## Mg3Y3PtPd2 (P-62m)
WC results
density of states N(E) averaged over approximately EF ± 0.2 eV: 0.753 states/eV per atom

## Ta4Co5, (100) thin film, t_film ≈ 12 Å, surface ∥ parent {110}_cubic, outermost Co → Rh
rev-vdW-DF2 results
density of states N(E) averaged over approximately EF ± 0.2 eV: 0.806 states/eV per atom

## TaPdNiTe3 (P2_1/m), 2D slab, 1-layer slab
r2SCAN+D3(BJ) results
density of states N(E) averaged over approximately EF ± 0.2 eV: 0.309 states/eV per atom

## Ru5Pt2 (Immm)
vdW-DF results
density of states N(E) averaged over approximately EF ± 0.2 eV: 1.065 states/eV per atom

## TiMoSeTe3 (C2/m), 2D slab, 2-layer
rVV10 results
density of states N(E) averaged over approximately EF ± 0.2 eV: 0.748 states/eV per atom

## La6NSe3S2 (010) (C2/m), film 12.3 angstroms in thickness
r2SCAN meta-GGA results
density of states N(E) averaged over approximately EF ± 0.2 eV: 0.506 states/eV per atom

## Cu5GaAl2 (I4/mmm), (100) surface, 4.2 Å film
r2SCAN meta-GGA results
density of states N(E) averaged over approximately EF ± 0.2 eV: 0.309 states/eV per atom

## LaCuIn (P-62m)
HSE06 hybrid DFT results
density of states N(E) averaged over approximately EF ± 0.2 eV: 0.488 states/eV per atom

## Nb6WPt (100) (I4/mmm), film 9.2 angstroms in thickness
GGA-PBEsol results
density of states N(E) averaged over approximately EF ± 0.2 eV: 1.002 states/eV per atom

## VW2Ge3Si3 (I4mm), (110) surface, 6.8 Å film
GGA-PBEsol results
density of states N(E) averaged over approximately EF ± 0.2 eV: 0.821 states/eV per atom

## Ti2TaMo6 (010) (C2/m), film 19.8 angstroms in thickness
HSE06 hybrid DFT results
density of states N(E) averaged over approximately EF ± 0.2 eV: 0.696 states/eV per atom

## Nb4N5 (110) (I4/m), film 9.7 angstroms in thickness
DFT-LDA results
density of states N(E) averaged over approximately EF ± 0.2 eV: 0.233 states/eV per atom